- tetragonal Ba11Sr4LaO16 [I4/mmm, No. 139]: r2SCAN0 density ρ 5.93 g/cm^3, E_compound − E_competing phases 53 meV per atom
- orthorhombic Rb2AgNbS4 [Fddd, No. 70]: an optimally tuned hybrid (PBE-based, with a spin-orbit correction) calculated energy difference ΔEg between the smallest direct and fundamental band gaps using the optimally tuned (OT) hybrid 0.03 eV
- Fe3CoGa [R-3m], (11-26) surface: r2SCAN workfunction 4.18 eV
- cubic La3Cu3Bi4 [I-43d, No. 220], Zn interstitial: the study of a defect (r2SCAN+rVV10, against HSE06's band edges) defect formation energy at mid-gap under the most favorable growth conditions 2.35 eV, energy to form the interstitial from its elemental reservoir at a mid-gap Fermi level 2.05 eV
- SiS2 [P21/c]: r2SCAN+rVV10 hydrogenic donor ionization energy ED 280.5 meV, effective donor Bohr radius aD 4.6 angstrom, static permittivity εs in the screened Coulomb potential of a point charge 5.6
- cubic Cd7ZnTe8 [F-43m, No. 216], Sn at the Te position: r2SCAN+rVV10, against HSE06's band edges EC − ED 1.19 eV, defect luminescence band maximum 1.13 eV, classical capture barrier height in the configuration coordinate diagram 1.16 eV
- cubic Ti7Co16PbGe8 [Fm-3m, No. 225]: r2SCAN density ρ 8.57 g/cm^3, E_compound − E_competing phases 93 meV per atom, cohesive energy 4.80 eV atom⁻¹, N(EF) 0.18 per eV per atom
- tetragonal NbMn2Ni9 [P4/mmm, No. 123]: r2SCAN elongation of the crystal's equilibrium form 1, flatness of the crystal's equilibrium form 1.04, Wulff-shape surface energy Σγ_hkl A_hkl/ΣA_hkl 2.34 J m-2, energy of formation for a particle 5 nanometres in size 0.001 eV atom⁻¹, Wulff shape sphericity Ψ 0.94